When CuMgO2 (I41/amd) is calculated with r²SCAN+U, the ρ is 5.15 g/cm³ and the decomposition energy (negative if stable) is 31 meV/atom.

We ran r2SCAN on Mg3Cd2O5 (R-3m, no. 166) and found that its ρ is 5.81 g/cm³, its decomposition energy (negative if stable) is 57 meV/atom and its cohesive energy per atom is 4.38 eV per atom.

We ran r2SCAN on Si2BAs (P-4) and found that its ρ is 3.63 g/cm³, its decomposition energy (negative if stable) is 29 meV/atom and its total DOS at the Fermi energy is 0.02 per eV per atom.

When magnesium tetraborate (Iba2, no. 45) is calculated with r²SCAN+rVV10, the ρ is 2.61 g/cm³, the decomposition energy (negative if stable) is 64 meV/atom and the cohesive energy per atom is 6.57 eV per atom.

When SrNb (Pbcm, no. 57) is calculated with r2SCAN, the ρ is 4.22 g/cm³, the cohesive energy per atom is 4.00 eV per atom and the total DOS at the Fermi energy is 0.773 per eV per atom.

When Sr6Y2Al4O15 (C2, no. 5) is calculated with r2SCAN, the ρ is 4.50 g/cm³, the decomposition energy (negative if stable) is -10 meV/atom and the cohesive energy per atom is 6.16 eV per atom.

When ZrNbFe2Co2Ga2 (P-4m2) is calculated with r²SCAN+rVV10, the ρ is 8.52 g/cm³, the decomposition energy (negative if stable) is 148 meV/atom, the cohesive energy per atom is 5.10 eV per atom and the total DOS at the Fermi energy is 0.41 per eV per atom.

We ran r2SCAN on HfIrBe4 (F-43m, no. 216) and found that its ρ is 10.38 g/cm³, its decomposition energy (negative if stable) is 50 meV/atom, its cohesive energy per atom is 5.30 eV per atom and its total DOS at the Fermi energy is 0.38 per eV per atom.

When CuMnOSe (P21/c, no. 14) is calculated with r²SCAN+rVV10, the ρ is 5.68 g/cm³, the decomposition energy (negative if stable) is 126 meV/atom, the cohesive energy per atom is 4.29 eV per atom and the total DOS at the Fermi energy is 0.40 per eV per atom.

When Sr2AlIrS5 (P21/c) is calculated with r2SCAN, the ρ is 4.25 g/cm³ and the decomposition energy (negative if stable) is 87 meV/atom.

When FrDy2AlO5 (R-3c, no. 167) is calculated with r2SCAN, the ρ is 7.92 g/cm³ and the decomposition energy (negative if stable) is 148 meV/atom.

When Mn3SiSe5 (P2221, no. 17) is calculated with r²SCAN+rVV10, the ρ is 4.37 g/cm³, the decomposition energy (negative if stable) is 20 meV/atom and the cohesive energy per atom is 3.96 eV per atom.

When AlGeBi (P2/m, no. 10) is calculated with r²SCAN+rVV10, the ρ is 6.53 g/cm³, the decomposition energy (negative if stable) is 58 meV/atom, the cohesive energy per atom is 3.39 eV per atom and the total DOS at the Fermi energy is 0.08 per eV per atom.

When Bi2FeO5 (P1, no. 1) is calculated with r2SCAN, the ρ is 8.00 g/cm³, the decomposition energy (negative if stable) is 67 meV/atom and the cohesive energy per atom is 4.21 eV per atom.

When ZrNb2N4 (C2/c, no. 15) (no spin) is calculated with r2SCAN, the ρ is 6.38 g/cm³, the cohesive energy per atom is 6.78 eV per atom and the total DOS at the Fermi energy is 0.154 per eV per atom.

When ZrSnS3 (Pnma) is measured, the density is 4.302 g/cm³ (orthorhombic, calculated from X-ray cell). We ran r²SCAN+rVV10 on ZrSnS3 (Pnma) and found that its ρ is 4.24 g/cm³, its decomposition energy (negative if stable) is -15 meV/atom and its cohesive energy per atom is 5.04 eV per atom.

We ran r2SCAN on Ti12CrAl3 (P-6m2) and found that its ρ is 4.41 g/cm³, its cohesive energy per atom is 4.58 eV per atom and its total DOS at the Fermi energy is 0.694 per eV per atom.

We ran optB86b-vdW on SbBr3Cl4 (C2/m, no. 12) and found that its ρ is 3.43 g/cm³ and its decomposition energy (negative if stable) is 44 meV/atom.

We ran r²SCAN+U on CaNiScO4 (P21/c, no. 14) and found that its ρ is 4.53 g/cm³ and its decomposition energy (negative if stable) is 44 meV/atom.

We ran r2SCAN on NbWO4 (P21, no. 4) and found that its ρ is 8.24 g/cm³, its decomposition energy (negative if stable) is 53 meV/atom and its cohesive energy per atom is 6.72 eV per atom.

When Au3HSe2O8 (P-1) is calculated with r2SCAN, the ρ is 6.70 g/cm³, the decomposition energy (negative if stable) is 137 meV/atom and the cohesive energy per atom is 3.24 eV per atom.

When Li9Al13Cr6O30 (P2/m, no. 10) is calculated with r²SCAN+U, the ρ is 3.84 g/cm³ and the decomposition energy (negative if stable) is 60 meV/atom.

We ran r²SCAN+rVV10 on Co2Sc2Se5 (P3m1, no. 156) and found that its ρ is 4.94 g/cm³, its decomposition energy (negative if stable) is 78 meV/atom and its cohesive energy per atom is 4.70 eV per atom.

We ran r2SCAN on Cu10In4Ga5AlS20 (I-4, no. 82) and found that its ρ is 4.48 g/cm³, its decomposition energy (negative if stable) is 5 meV/atom and its cohesive energy per atom is 3.84 eV per atom.

We ran r2SCAN on Re2C (P63/mmc, no. 194) and found that its ρ is 18.48 g/cm³, its cohesive energy per atom is 7.65 eV per atom and its total DOS at the Fermi energy is 0.239 per eV per atom.

We ran r2SCAN on Sc2TiIr5B2 (P4/mbm) and found that its ρ is 13.67 g/cm³, its decomposition energy (negative if stable) is -30 meV/atom, its cohesive energy per atom is 7.05 eV per atom and its total DOS at the Fermi energy is 0.24 per eV per atom.

When Sc2Ir5AlB2 (Pmmm) is calculated with r2SCAN, the ρ is 13.20 g/cm³, the decomposition energy (negative if stable) is 302 meV/atom, the cohesive energy per atom is 6.67 eV per atom and the total DOS at the Fermi energy is 0.37 per eV per atom.

When NiSc2O5 (Cmcm, no. 63) is calculated with r²SCAN+U, the ρ is 3.97 g/cm³, the decomposition energy (negative if stable) is 186 meV/atom and the total DOS at the Fermi energy is 0.09 per eV per atom.

When Sr2HgPb (P4/mmm) is calculated with r2SCAN, the ρ is 7.31 g/cm³, the decomposition energy (negative if stable) is 56 meV/atom, the cohesive energy per atom is 2.38 eV per atom and the total DOS at the Fermi energy is 0.40 per eV per atom.

When AgTiO2 (C2/m, no. 12) is calculated with r²SCAN+U, the ρ is 6.28 g/cm³, the decomposition energy (negative if stable) is 51 meV/atom and the total DOS at the Fermi energy is 0.11 per eV per atom.

We ran r2SCAN on Fe2TiSi (Cmcm, no. 63) and found that its ρ is 6.89 g/cm³, its decomposition energy (negative if stable) is 100 meV/atom and its cohesive energy per atom is 5.10 eV per atom.

We ran r²SCAN+rVV10 on LaScC2 (Pm) and found that its ρ is 4.92 g/cm³, its decomposition energy (negative if stable) is 164 meV/atom, its cohesive energy per atom is 6.27 eV per atom and its total DOS at the Fermi energy is 0.38 per eV per atom.